First-principles data

compound  space group  system  theory  remark  result
bare W(110) against amorphous Si3N4 having 4.3 NH2 and 4.3 NH sites per nm²  -  initial uptake of tetrakis(tert-butoxo)hafnium after the inhibitor trimethoxy(propyl)silane (100 Pa; a layer with a one-molecule gap in each cell wherever it stays), partial pressure of the precursor: 10 Pa  transition-state theory on optB88-vdW//r²SCAN+rVV10 (no better than guessing on published processes)  r2SCAN+rVV10 missed its lab check on sticking probabilities; first steps on ideal surfaces, not a film's selectivity; one patch of a glass that a learned potential made; the slab has a lower form; this approach missed its lab check on selectivity  log10 of the uptake selectivity for W(110) over Si3N4 (ratio of rates) at 150 °C -0.1
Ba3Ga2Al3  No. 194  after r2SCAN structural relaxation  r²SCAN+SOC + Boltzmann transport with a constant relaxation time  the same calculation in r2SCAN missed its lab check on Hall coefficients for a constant mean free path; a component's sign depends on the scattering that is assumed  normal Hall coefficient at 295 K (low field along a, negative for n-type conduction) 5.91 ×10⁻¹⁰ m³/C; ordinary Hall coefficient R0 in the low-field limit (T = 295 K, H ∥ c, negative for electrons) -6.82 ×10⁻¹⁰ m³/C; ordinary Hall coefficient R0 in the weak-field limit at 295 K, averaged over directions (negative for electron-like carriers) 1.67 ×10⁻¹⁰ m³/C
(100) facet of δ-ZnCl2  -  reaction Zn* + CH3CN(g) → Zn(CH3CN)* at a top Zn atom (originally bonded to 4 Cl), periodic surface cell, 1.82 nm² in area  RPBE//r²SCAN+rVV10  not checked against measurements  reaction energy of the ligand's uptake 0.08 eV
a-SiO2 with OH coverage of 4.1 nm⁻²  -  surface O atom (bonded to 2 Si; 2.8 Å below the surface's top heavy atom; one of 14 alike)  r²SCAN ΔSCF on r²SCAN+rVV10 geometries  its lab check passed, but had no case like this; one small patch, and a learned potential made the glass; the surface is metastable, as it has a lower form  O 1s XPS binding energy on the vacuum scale with single-line experimental calibration 538.15 eV; O 1s relative binding energy (substrate line set to zero) -0.05 eV; O 1s core-level shift excluding final-state screening, relative to the same line of the substrate -0.14 eV; final-state contribution to the O 1s core-level shift relative to the substrate peak 0.09 eV
interstitial oxygen in amorphous indium zinc oxide (In:Zn = 2:1)  -  at a site where it rests at charge 0 as a peroxide ion, with O bonded to In at 2.22 Å, In at 2.25 Å, and O bonded to In at 2.22 Å, In at 2.31 Å, Zn at 2.40 Å  HSE06 (relaxed in HSE06)  a learned potential made the glass; not checked against measurements, and a related check on crystals missed; one site in one model  E_CBM - E(0/−1) 0.26 eV; E_CBM - E(−1/−2) 0.98 eV; E(0/−2) - E_VBM 1.44 eV; E(0/−1) - E_VBM 1.80 eV; E(−1/−2) - E_VBM 1.08 eV
WF2(NH2) → WF2 + NH2 (gas phase)  -  -  r²SCAN-D4//ωB97X-D3(BJ)  not checked against measurements; a ground state's spin is unsure  ΔE_diss(0 K) 4.14 eV
hydroxylated m-ZrO2(-111) (4.5 μ-OH per nm²)  -  band of the O-H stretch of OH bonded to Hf and Zr (one mode per cell) at the reacting site after the step O-H* + HfCl4 → O-HfCl3* + HCl, computational cell 1.3 nm² in area  r²SCAN+rVV10  not checked against measurements; the product may have lower forms  IR band intensity per simulation cell (electric field along the surface normal) 2.2 km/mol
Cu  No. 225  free-standing (100) nanofilm (thickness 2.32 nm), 13 ML thick  DFT-r2SCAN  not checked against measurements  formation energy per atom relative to the parent bulk crystal at 0 K 0.105 eV atom⁻¹; (E − E_bulk)/A at 0 K (A the nominal surface area) 1.70 J m⁻²
isolated H⁰–O⁰ atom pair  -  lowest-lying state found, central collision (b = 0), energy in the centre-of-mass frame  scalar-relativistic ωB97M-V  not checked against measurements  internuclear separation at closest approach for E = 1000 eV 0.0765 Å
interstitial hydrogen in amorphous gallium zinc oxide (Ga:Zn = 1:2)  -  charge -1, hydroxyl O bonded to Zn at 2.00, 2.06 and 2.08 Å, next O at 2.29 Å from H  DFT-r2SCAN  a learned potential made the glass; this method's wavenumbers just missed their lab check  harmonic O–H bond-stretching wavenumber 3649 cm^-1; interatomic distance of the O–H bond 0.970 Å; net charge on H by Bader partitioning 0.57 e
gas-phase oxygen transfer Ir(acac) + N2O → IrO(acac) + N2  -  acac: acetylacetonate  transition-state theory with Eckart tunneling on PBE0-D3(BJ)//ωB97X-D3(BJ)  the same calculation in ωB97M-V missed its lab check on rates; in ωB97M-V at 300 °C it's limited by collisions, so only an upper bound; needs a change of spin, so may be far slower; overstated, as the saddle lies below the reactants; strong spin-orbit coupling is left out  log10 of the high-pressure rate constant k∞ (cm³ molecule⁻¹ s⁻¹) on the singlet potential energy surface at T = 100 °C -9.4; log10 of the high-pressure rate constant k∞ (cm³ molecule⁻¹ s⁻¹) on the singlet potential energy surface at T = 200 °C -9.4; log10 of the high-pressure rate constant k∞ (cm³ molecule⁻¹ s⁻¹) on the singlet potential energy surface at T = 300 °C -9.4; log10 of the high-pressure rate constant k∞ (cm³ molecule⁻¹ s⁻¹) on the singlet potential energy surface at T = 400 °C -9.4
gaseous Se(OMe)  -  name: methoxoselenium  ωB97M-V//ωB97X-D3(BJ)  -  energy of the optimised cation relative to the vertically ionised molecule -0.18 eV; energy of the relaxed anion relative to the anion at the neutral geometry -0.19 eV
gaseous TiH3  -  name: titanium trihydride  ωB97M-V//ωB97X-D3(BJ)  -  Ti 3d character of the vertically ionized orbital 71 %; Ti 4s character of the vertically ionized orbital 17 %; H 1s character of the vertically ionized orbital 6 %; share of the vertical-ionization hole orbital not accounted for by the isolated atoms' occupied shells 5 %; r_rms of the orbital vacated on vertical ionisation 1.2 Å
InGaZnO4 (amorphous, low density, 5.24 g/cm³)  -  O atom (bonded to 1 In, 1 Ga and 2 Zn at 1.90 to 2.13 Å), quenched structure 4, no defects  LAK on r²SCAN geometries  such values missed their lab check; a learned potential made the glass  C_Q(¹⁷O) 1.49 MHz
a 3-layer stack of WS2 in AbA BcB AbA stacking  -  sites lettered from the bottom, anions in capitals  HSE06 on r²SCAN+rVV10 geometries  not checked against measurements  CBM weight on layer 2 from the bottom 0.00 %; CBM weight on layer 3 from the bottom 50 %
dissociation of adsorbed AlHCl2 into AlHCl* and Cl* on Al-terminated RuAl(100)  -  -  rev-vdW-DF2  this method missed its lab check  barrier height from the adsorbed reactant to the transition state 0.59 eV; apparent activation barrier, referenced to the gas-phase reactant -1.94 eV
ruthenium atom in place of aluminum at the Σ5 [001](210) symmetric tilt grain boundary in L12 Al3Sc  -  solute on the roomiest Al site, 1.12 nm² of boundary per solute atom  DFT-r2SCAN  not checked against measurements  segregation energy E_seg (zero: solute substituting in bulk Al3Sc, negative: bound) -0.97 eV
Sn(NMe2)4 adsorbed on bare Si(100), with buckled dimers (p(2×2))  -  intact molecule, surface coverage 0.85 nm^-2  r²SCAN+rVV10  at best metastable, as a reacted form is lower in r2SCAN+rVV10  net atoms-in-molecules (Bader) charge on the adsorbate -0.17 e; vacuum level shift upon adsorption -1.15 eV
gas-phase reaction Cu(nacnac)(vtms) → Cu(nacnac) + SiMe3(vinyl)  -  nacnac: N,N'-dimethyl-2,4-pentanediiminato, vtms: vinyltrimethylsilane  ωB97M(2)//PBE0-D3(BJ)  this method missed its lab check  enthalpy of bond dissociation at 298 K 156.0 kJ/mol
amorphous HfO2 with 6.7×10¹⁴ OH/cm²  -  reaction [C4H9S]* + HfCp2Cl2 → Cl* + [C4H9S]Hf(C5H5)2Cl (HfCp2Cl2 = dichlorobis(cyclopentadienyl)hafnium) at a full inhibitor layer of butanethiol (bound by BuSH + OH* → C4H9S* + H2O; 3.3 per nm²), less one molecule per cell,, 1.19 nm² of surface per supercell  optB88-vdW//r²SCAN+rVV10  not checked against measurements; in the adsorbed product the ligand only bridges to the surface; one patch of a glass that a learned potential made  reaction energy from the separated reactants to the adsorbed products -0.48 eV
decomposition of adsorbed CH2C(CH2)CO to adsorbed CH2CCH2 and adsorbed CO on the Ru(10-11) surface  -  -  harmonic transition-state theory on r²SCAN+rVV10//rev-vdW-DF2  the same calculation in rev-vdW-DF2 missed its lab check on barriers  log10 of the forward rate coefficient in s⁻¹ at 200 °C 8.0; log10 of the forward rate coefficient in s⁻¹ at 300 °C 9.1; log10 of the forward rate coefficient in s⁻¹ at 400 °C 9.8; log10 kb (s⁻¹ per site, unit coverages) at 300 °C 1.1
zinc-blende GaP  No. 216  Si replacing P, defects of charge -1 at 1 × 10²⁰ cm⁻³, no scattering by free electrons or holes  r²SCAN + T-matrix and Boltzmann transport  this method missed its lab check on dopants that give free carriers; the defect's scattering is probably a little low  mean defect-induced phonon scattering rate at 0.5 THz 0.00078 ns⁻¹; mean defect-induced phonon scattering rate at 1 THz 0.014 ns⁻¹; mean defect-induced phonon scattering rate at 1.5 THz 0.095 ns⁻¹; mean defect-induced phonon scattering rate at 2 THz 0.57 ns⁻¹; mean defect-induced phonon scattering rate at 3 THz 15 ns⁻¹
uncovered (111) face of iridium  -  surface Ir atom (bonded to 9 Ir, and to Si of the adsorbate; 0.1 Å above the adsorbate-free surface's top heavy atom) beside intact adsorbed SiHCl3, 0.98 nm⁻² coverage  r²SCAN ΔSCF on r²SCAN+rVV10 geometries  its lab check passed, but had no case like this; partly dissociated, with a bond stretched by over 18%; at best metastable, as a reacted form is lower  Ir 4f7/2 core-electron binding energy (CEBE) from EF on a scale anchored to one measured line 60.49 eV; Ir 4f7/2 relative binding energy (substrate line set to zero) -0.31 eV; Ir 4f7/2 core-level shift excluding final-state screening, relative to the same line of the substrate -0.54 eV; final-state contribution to the Ir 4f7/2 core-level shift relative to the substrate peak 0.23 eV
bare TiN(100)  -  RuO4 adsorbed on a full inhibitor layer of thiophene (bound by thiophene → C4H3S* + ½ H2; 3.9 per nm²), 1.78 nm² cell  rev-vdW-DF2//r²SCAN+rVV10  not checked against measurements; its electronic state is in doubt  molecular E_ads, negative for exothermic adsorption -3.28 eV
an isolated pair of neutral H and Sn atoms  -  lowest electronic state found, classical scattering by the repulsive part of the potential, by centre-of-mass energy  scalar-relativistic r²SCAN  not checked against measurements  momentum-transport cross section for collisions at 100 eV 1.14 Å²; momentum-transport cross section for collisions at 300 eV 0.539 Å²; momentum-transport cross section for collisions at 1000 eV 0.200 Å²; momentum-transport cross section for collisions at 3000 eV 0.0640 Å²
reaction of surface-bound N2H4 with one fluorine adatom that leaves NH2NH and HF adsorbed on the Mo/N-terminated (001) face of beta-phase Mo2N  -  -  harmonic transition-state theory on r²SCAN+rVV10//rev-vdW-DF2  the same calculation in rev-vdW-DF2 missed its lab check on barriers  log10 kb (s⁻¹ per site, unit coverages) at 300 °C 10.0
clean α-Al2O3(0001)  -  Cl atom (in Cl3Hf; bonded to Hf, and to Al of the surface; Cl-Hf 2.60 Å, Cl-surface Al 2.24 Å) of the adsorbed product of the step HfCl4 → HfCl3* + Cl*, 0.73 nm⁻² coverage  r²SCAN on r²SCAN+rVV10 geometries  the product may have lower forms  Bader charge on Cl in the ground state -0.73 e; Cl Bader charge (core-hole state, incl. hole charge) 0.03 e; core-hole-induced increase in the adsorbate's Bader electron count (overestimates CT) 0.21
amorphous In-Zn oxide (In:Zn = 5:1)  -  O atom (neighbours Zn at 1.98 Å (which has 4 O), In at 2.09 Å (6 O), In at 2.14 Å (4 O), In at 2.58 Å (5 O); 3.72 Å from the defect) at an O vacancy holding two H (charge 0; as two H on metals; the missing O was bonded to 4 In and 1 Zn; nearest metals Zn at 1.7 Å, In at 2.4 Å, In at 2.6 Å, In at 2.7 Å and In at 2.7 Å)  LAK ΔSCF on r²SCAN geometries  not checked against measurements; a learned potential made the glass  ΔEB(O 1s) with respect to the pristine-film O average 0.02 eV
the reaction CoCl* → Co* + Cl* on Al/Co-terminated CoAl(110)  -  -  harmonic transition-state theory on optB88-vdW//rev-vdW-DF2  the same calculation in rev-vdW-DF2 missed its lab check on barriers; the program warned about an electronic state  log10 of the forward rate coefficient in s⁻¹ at 200 °C 7.2; log10 of the forward rate coefficient in s⁻¹ at 300 °C 8.1; log10 of the forward rate coefficient in s⁻¹ at 400 °C 8.7; log10 kb (s⁻¹ per site, unit coverages) at 300 °C 8.9
loss of one F atom from adsorbed SiH3F to the Ni/Si-terminated NiSi(111) surface, leaving SiH3* and F*  -  -  optB88-vdW//rev-vdW-DF2  the same calculation in rev-vdW-DF2 missed its lab check  barrier height from the adsorbed reactant to the transition state 0.74 eV; apparent activation barrier, referenced to the gas-phase reactant 0.39 eV
asymmetric 76° grain boundary (-1 -5 2)/(-1 1 0) in C49 ZrSi2  -  -  DFT-r2SCAN  -  largest interstitial void radius (void center to nearest nucleus) 2.47 Å
uncovered (0001) face of cobalt  -  surface Co atom (bonded to 9 Co, and to O of the adsorbate; 0.1 Å above the adsorbate-free surface's top heavy atom; one of 3 alike) beside reacted MoO2Cl2 (split into ClMoO2 (on Co) and Cl (on Co)), 1.19 nm⁻² coverage  r²SCAN+rVV10  other products may be lower  shortest Co–Co bond 2.43 Å; longest Co–Co bond 2.50 Å; substrate–adsorbate bond distance d(Co–O) 2.18 Å